Q: What does r²SCAN give for MgAl<sub>3</sub>B<sub>2</sub> (space group P3m1)?
A: The crystallographic density D<sub>x</sub> is 2.66 g cm⁻³, the formation energy ΔE<sub>cp</sub> relative to the most competing phases is 49 meV per atom, the cohesive energy per atom is 4.19 eV per atom and the total DOS at the Fermi energy is 0.30 per eV per atom.